Computed values

formula; space group; theory; result
ordered Zr0.5Ti0.5TaSi; #107; HSEsol; volume per atom 17 A^3/atom
YMo2Al4; #139; GGA-PBEsol; electrical resistivity at 300 K 24 uOhm cm
Zr3Pd4Bi4; #121; r²SCAN+SOC; m_e* 0.30 m_e
Rb2ThAu2S4; #12; MACE-MPA-0+D3(BJ) (machine-learned potential); bulk modulus B 36 GPa